DFT results

1. hydroxylated wurtzite ZnO(0001), with 5.6 bridging OH per nm², surface Zn atom (bonded to 4 O; 1.2 Å below the adsorbate-free surface's top heavy atom; one of 3 alike) beside reacted SiHCl3 (split into Cl2HSi (on O) and Cl (on Zn)), coverage 0.92 per nm²: HSE06 ΔSCF on r²SCAN+rVV10 geometries (remark: its lab check passed, but had no case like this; the slab has an unscreened polarization field; the slab's own field lowers the top's lines by roughly 0.2 eV against the substrate's; its calibration, in a metal, may not carry over; other products may be lower) binding energy E_b of the zinc 2p3/2 level with respect to the vacuum level of the surface without adsorbates (calibrated to one measured line) 1024.66 eV